r²SCAN+rVV10 gives the etch step (*Si)3Si• + SF4(g) → (*Si)3SiF + SF3(g) (the dangling bond taking F from SF4) on H-terminated Si(111) (one H per surface Si atom) (1.15 nm² cell) (remark: a structure isn't fully relaxed) a zero-point correction to the reaction energy (from the separated reactants to the separated products) of -0.04 eV. ωB97M-V//ωB97X-D3(BJ) gives the gas-phase dissociation GaEt2Cl⁺ → GaEtCl⁺ + C2H5 (remark: not checked against measurements) a dissociation energy at 0 K of 1.04 eV. PBEsol + Boltzmann transport with a constant mean free path predicts that michenerite (PdBiTe) (r2SCAN structure) (remark: the same calculation in r2SCAN missed its lab check; without dispersion, so weakly bound layers or chains may lie too far apart; the mean Hall coefficient's sign depends on the scattering that is assumed) has an ordinary weak-field Hall coefficient at 295 K (negative if electron-like) of 1.14 ×10⁻¹⁰ m³/C. r2SCAN gives (Be, Zr)-codoped w-AlN with Be on 12.5% and Zr on 12.5% of cation sites (stress-free, one quasi-random Al36Be6Zr6N48 cell) (remark: not checked against measurements) a lattice constant a of 3.160 Å and a lattice constant c of 4.937 Å. RPBE//rev-vdW-DF2 gives the reaction Ti(CH2)(CH3)Cp2* → Ti(CH3)Cp2* + CH2* on Si-terminated C54-TiSi2(111) (remark: this method puts whole depositions too far uphill) a reaction energy (each species adsorbed separately) of 0.18 eV. ωB97M(2)//PBE0-D3(BJ) gives the gas-phase reaction Mo(NEt2)4 → MoH(NEt2)3 + EtN=CHMe (remark: not checked against measurements; the saddle lies below the separated products; the products need a change of spin) an activation enthalpy at 298 K (one step) of 101.9 kJ/mol. rev-vdW-DF2//r²SCAN+rVV10 predicts that the reaction PhNMe2 → C8H10N* + H* (by C-H scission; PhNMe2 = N,N-dimethylaniline) on bare Cu(111) surface (0.88 nm² cell) (remark: not checked against measurements) has a reaction energy (from the separated reactants to the adsorbed products, with the surface annealed) of -0.33 eV. RPBE on rescaled r²SCAN geometries gives a free-standing 0.59 nm thick (101) film of WSi2 (space group I4/mmm) (6 atomic layers, both faces Si-terminated and cut 0.99 Å above the next W layer, 300 K, current along [1-1-1]) (remark: not checked against measurements) a ballistic conductance per width of 5.69 G₀/nm, a ballistic conductance per cross-sectional area of 0.735 ×10¹⁵ S/m², a ratio to the bulk's ballistic conductance per area of 4.61 and a ratio to the bulk's conductivity (at the same constant relaxation time) of 2.19. transition-state theory on HSE06-D3(BJ)//r²SCAN+rVV10 gives the reaction O-H* + Ru(chd)(CO)3 → O-Ru(CO)3(chd·H)* (Ru(chd)(CO)3 = tricarbonyl(1,3-cyclohexadiene)ruthenium) on a-MoO3 surface (4.1 OH nm⁻²) representing the native oxide of molybdenum (1.46 nm² cell, gas at 10 Pa) (remark: r2SCAN+rVV10 missed its lab check on sticking probabilities; an electron probably moves on adsorption; one patch of a glass that a learned potential made; the product can fall back, so it assumes a further step that takes 1 s; with estimated vibrations) a log10 of the net rate per site in s⁻¹, ignoring competing reactions (150 °C) of -1.2, a log10 of the net rate per site in s⁻¹, ignoring competing reactions (250 °C) of -3.8, a log10 of the net rate per site in s⁻¹, ignoring competing reactions (350 °C) of -5.5 and a log10 of the net rate per site in s⁻¹, ignoring competing reactions (450 °C) of -6.8. HSE06 on r²SCAN geometries predicts that a Zn atom (neighbours O at 1.92, 1.98, 1.99 and 2.03 Å; H at 1.71 Å; nearest metal Zn at 2.92 Å; 1.71 Å from the defect) at interstitial H (charge 0; as H on metal; nearest metals Zn at 1.7 Å, In at 2.2 Å, Ga at 2.7 Å, Ga at 3.1 Å and Ga at 3.2 Å) in amorphous InGaZnO4 (remark: a learned potential made the glass; the structure isn't a minimum in HSE06; the isotropic part lacks core polarization; this form is never the stable one in HSE06) has an isotropic ⁶⁷Zn hyperfine coupling of -70.6 MHz, a principal ⁶⁷Zn hyperfine value (smallest in size) of -47.1 MHz, a principal ⁶⁷Zn hyperfine value (middle in size) of -76.7 MHz and a principal ⁶⁷Zn hyperfine value (largest in size) of -88.1 MHz. r²SCAN on HSE06 geometries predicts that Ti-site Cu in tetragonal strontium titanium trioxide (charge -1, spin 1, about C1 symmetry, nucleus: Cu with 6 O at 1.97 to 2.00 Å, part of the defect and with the most spin) (remark: transition-metal guests' couplings missed their lab check; some of the distortion may be the host's own; the orbital term is left out, and may be large) has an axial ⁶³Cu hyperfine coupling b (A∥ = a + 2b) of -0.99 MHz. PBEsol gives a Mo monomer on Pd(111) (remark: functionals disagree on its spin) a distance to the nearest Pd atom (at its lowest site) of 2.28 Å, a height above the clean surface's outermost atom (at its lowest site) of 1.43 Å, a Bader charge (at its lowest site) of 0.84 e, a magnitude of its Hirshfeld spin moment (at its lowest site) of 0.00 μB and an energy in the hcp hollow less that in the fcc hollow of -0.011 eV. HSE06 on r²SCAN geometries predicts that a Ga atom (bonded to 4 O; 2.27 Å from the defect) at interstitial H (charge -1; as a hydroxyl; nearest metals Zn at 2.3 Å, Ga at 2.3 Å, Ga at 2.5 Å, Ga at 3.2 Å and Zn at 3.3 Å) in amorphous Ga-Zn mixed oxide with a molar Ga-to-Zn ratio of 1:1 (remark: such values missed their lab check; a learned potential made the glass; it may ionize in a larger cell; metals trap two of the electrons, and in HSE06 such forms are almost never as stable as charge +1; includes a lasting rearrangement of the glass) has a quadrupole coupling C_Q of ⁷¹Ga of 13.8 MHz. r²SCAN-D4//PBE0-D3(BJ) predicts that the gas-phase reaction Ga(dmae)3 → Ga(dmae)2 + dmae (dmae: 2-dimethylaminoethoxo) (remark: not checked against measurements) has a bond dissociation enthalpy at 298 K of 354.1 kJ/mol. optB86b-vdW gives the WSe2/MoSe2/MoSe2 heterotrilayer (top to bottom) with stacking order AbA BaB AbA (sites lettered from the bottom, anions in capitals, strained to a common lattice) (remark: not checked against measurements) a lattice constant of 3.293 Å, an interlayer binding energy (per interface) of 25.35 meV/Å², an electrostatic potential step (vacuum above minus below) of 39.5 mV and an out-of-plane 2D polarization (positive upward) of 0.350 pC/m. optB88-vdW//r²SCAN+rVV10 gives the reaction [C6H5N]H* + Ru(EtCp)2 → [C6H5N]Ru(EtCp)* + EtCpH (Ru(EtCp)2 = bis(ethylcyclopentadienyl)ruthenium) at a full inhibitor layer of aniline (bound by aniline + OH* → C6H6N* + H2O; 3.9 per nm²), less one molecule per cell, on a-Ta2O5 with an OH site density of 4.7 sites/nm² (1.27 nm² cell) (remark: not checked against measurements; one patch of a glass that a learned potential made; the slab has a lower form) a transition-state energy (relative to the separated reactants) of 1.70 eV, a reaction energy (from the separated reactants to the adsorbed products) of 0.81 eV and a reaction energy (from the separated reactants to the separated products) of 1.96 eV. LAK on r²SCAN geometries gives the β polymorph of Ga2O3 (C2/m) with 9.5×10²⁰ titanium atoms per cm³ in place of 2.5% of its gallium atoms (periodic array of neutral dopants, site beside 6 O, at the undoped r2SCAN lattice, no spin-orbit coupling) (remark: not checked against measurements; dopant states pin the Fermi level, so the carrier count is an estimate) a Fermi level above the conduction band edge of 0.121 eV. rev-vdW-DF2 gives the fluorine atom adsorbed on the Al/Sc termination of Al3Sc(111) (the most weakly bound atom of an adsorbed layer of 10.3 F atoms/nm² (9 per cell), with the others left on the surface, most stable site) (remark: metastable, as a structure with a displaced host atom lies lower) a largest displacement of a host atom (in the cell, from all its F atoms together) of 0.40 Å and a strain energy of the host lattice (in the cell, from all its F atoms together) of 1.62 eV. HSE06 on r²SCAN geometries gives slip by 1/2[1-10] on (111) in Ge (space group Fd-3m) (in the shuffle set, under 3% tensile strain along the plane's normal, counting the work against that constant stress) (remark: not checked against measurements; the cell has little or no gap) a unstable stacking fault energy (relaxed only along the normal) of 1526 mJ/m². ωB97X-D3(BJ) predicts that gaseous HfF4(NH3) (name: amminetetrafluorohafnium) has a zero-point energy of 1.263 eV. non-spin-polarized r²SCAN+rVV10//rev-vdW-DF2 in VASP gives the reaction SiClF3* → SiF3* + Cl* on NiSi(111) (remark: the same calculation in rev-vdW-DF2 missed its lab check; these minima needn't be the lowest) a forward barrier from the local minimum just before the transition state of 0.476 eV and a reverse barrier from the local minimum just after the transition state of 1.425 eV. r²SCAN+rVV10//rev-vdW-DF2 gives the gas-to-solid reaction forming one Mo(s) from MoOCl3(g) and 3/2 H2O(g), with 5/4 O2(g) and 3 HCl(g) as by-products (remark: this method missed its lab check, putting depositions too far uphill) an electronic reaction energy of 6.68 eV, a reaction free energy with each gas at 1 bar (200 °C) of 5.52 eV, a reaction free energy with each gas at 1 bar (300 °C) of 5.34 eV and a reaction free energy with each gas at 1 bar (400 °C) of 5.15 eV. PBEsol predicts that the band of the symmetric N-H stretch of hydrogen-bonded NH2 bonded to Si (mixed with the antisymmetric N-H stretch of weakly hydrogen-bonded NH2 bonded to Si; one mode per cell) on amorphous Si3N4 surface terminated with 4.3 NH2 and 4.3 NH groups per nm² (1.2 nm² cell) (remark: not checked against measurements; one small patch, and a learned potential made the glass) has an infrared intensity (per cell, field normal to the surface) of 2.2 km/mol. r2SCAN gives an O atom (bonded to 2 In and 1 Ga; 2.83 Å from the defect) at an O vacancy holding two H (charge +2; as one H on metal and a hydroxyl; the missing O was bonded to 2 In and 2 Ga; nearest metals Ga at 2.0 Å, In at 2.2 Å, Ga at 2.2 Å, In at 2.7 Å and Ga at 3.4 Å) in amorphous In-Ga oxide (In:Ga = 3:1) (remark: such values missed their lab check; a learned potential made the glass) a quadrupole coupling C_Q of ¹⁷O of 5.70 MHz and a field-gradient asymmetry η of 0.26.